Simulation summary

## Ra(N3)2 (radium azide) (#15)
r²SCAN results
formation energy: -0.2 eV/atom